DFT results

With RPBE, we obtain for H diffusion along the Σ5 (210)[001] symmetric tilt grain boundary in fcc Rh (remark: the same calculation in r2SCAN missed its lab check) an E_segr vs the solute in its ground-state site in bulk Rh (<0 = bound) of -0.39 eV.